When AlBP2 (Pmc21) is calculated with DFT (PBEsol), the ω_max(Γ) of the simulation cell is 705.3 cm-1 and the formation energy referenced to the P63mc phases of BP and AlP is 203.5 meV atom⁻¹. When Cs2NaLuF6 (Fm-3m) is calculated with SevenNet-0+D3(BJ) (machine-learned potential), the ω_max(Γ) of the simulation cell is 475.9 cm-1. We ran DFT (PBEsol) on wurtzite ZnO (P63mc) and found that its ω_max(Γ) of the simulation cell is 531.3 cm-1. We ran PET-OMat-S (machine-learned potential) on AgMnInTe3 (P1) (+3% biaxial strain in the (100) plane, other dimensions held) and found that its ω_max(Γ) of the simulation cell is 170.7 cm-1, its strain energy E_s is 13.93 meV atom⁻¹ and its half-trace of the in-plane stress tensor (compression negative) is 2.068 GPa. We ran hybrid DFT (HSE06) on Cs2CdZnF6 (Fm-3m) and found that its ω_max(Γ) of the simulation cell is 443.4 cm-1. When La2O3 (C2/m) is calculated with DFT (r2SCAN), the ω_max(Γ) of the simulation cell is 532.3 cm-1. We ran DFT (PBEsol) on Ba8SbP3 (Amm2) and found that its ω_max(Γ) of the simulation cell is 201.7 cm-1. We ran DFT (r2SCAN) on WS3 (P4/nmm) and found that its ω_max(Γ) of the simulation cell is 541.3 cm-1.